Calculated properties

CuGaSeS (I212121)
functional: AFQMC on cohesion (against r2SCAN)
correction by AFQMC to the cohesive energy: 0.05 eV per atom

ilmenite NaSbO3 (R-3)
functional: AFQMC on cohesion (against r2SCAN)
correction by AFQMC to the cohesive energy: -0.03 eV per atom

chalcopyrite LiGaTe2 (I-42d, No. 122)
functional: AFQMC on cohesion (against r2SCAN+rVV10)
correction by AFQMC to the cohesive energy: -0.06 eV per atom

CaBeO2 (P3_121, No. 152)
functional: AFQMC on cohesion (against r2SCAN)
correction by AFQMC to the cohesive energy: -0.16 eV per atom

BeIn2S4 (I-42m, No. 121)
functional: AFQMC on cohesion (against r2SCAN)
correction by AFQMC to the cohesive energy: 0.09 eV per atom

K2Na2ZnP2 (R-3m, No. 166)
functional: AFQMC on cohesion (against r2SCAN)
correction by AFQMC to the cohesive energy: -0.02 eV per atom

BaZnOS (Cmcm)
functional: AFQMC on cohesion (against r2SCAN+rVV10)
correction by AFQMC to the cohesive energy: -0.22 eV per atom

Mg2SnGeN4 (Pc, No. 7)
functional: AFQMC on cohesion (against r2SCAN)
correction by AFQMC to the cohesive energy: 0.05 eV per atom

AlAsO4 (I-4, No. 82)
functional: AFQMC on cohesion (against r2SCAN)
correction by AFQMC to the cohesive energy: 0.05 eV per atom

Ca2SBr2 (P-3m1, No. 164)
functional: AFQMC on cohesion (against r2SCAN)
correction by AFQMC to the cohesive energy: -0.04 eV per atom

scheelite-type CaMoO4 (I41/a)
functional: AFQMC on cohesion (against r2SCAN)
correction by AFQMC to the cohesive energy: -0.05 eV per atom

Sn3S4 (C2/m, No. 12)
functional: AFQMC on cohesion (against r2SCAN+rVV10)
correction by AFQMC to the cohesive energy: -0.04 eV per atom

LiAlTe2 (I-42d)
functional: AFQMC on cohesion (against r2SCAN+rVV10)
correction by AFQMC to the cohesive energy: -0.04 eV per atom

half-Heusler LiCaP (F-43m)
functional: AFQMC on cohesion (against r2SCAN)
correction by AFQMC to the cohesive energy: -0.07 eV per atom

ScAlCO (R-3m)
functional: AFQMC on cohesion (against r2SCAN)
correction by AFQMC to the cohesive energy: -0.07 eV per atom

Li3SbO4 (P2/c, No. 13)
functional: AFQMC on cohesion (against r2SCAN)
correction by AFQMC to the cohesive energy: 0.03 eV per atom

K2S (Fm-3m)
functional: AFQMC on cohesion (against r2SCAN+rVV10)
correction by AFQMC to the cohesive energy: -0.08 eV per atom

K2CdZnF6 (Fm-3m, No. 225)
functional: AFQMC on cohesion (against r2SCAN)
correction by AFQMC to the cohesive energy: -0.01 eV per atom

Zn2Si2AsP3 (C2)
functional: AFQMC on cohesion (against r2SCAN)
correction by AFQMC to the cohesive energy: 0.05 eV per atom

MgHgSi2As4 (I-4, No. 82)
functional: AFQMC on cohesion (against r2SCAN)
correction by AFQMC to the cohesive energy: 0.04 eV per atom

LiTlCl2 (Cmcm)
functional: AFQMC on cohesion (against r2SCAN+rVV10)
correction by AFQMC to the cohesive energy: 0.02 eV per atom

Te2O5 (P2_1, No. 4)
functional: AFQMC on cohesion (against r2SCAN)
correction by AFQMC to the cohesive energy: -0.08 eV per atom

HgCd2O3 (R-3m, No. 166)
functional: AFQMC on cohesion (against r2SCAN)
correction by AFQMC to the cohesive energy: -0.02 eV per atom

BaMgF4 (Cmc2_1, No. 36)
functional: AFQMC on cohesion (against r2SCAN)
correction by AFQMC to the cohesive energy: -0.06 eV per atom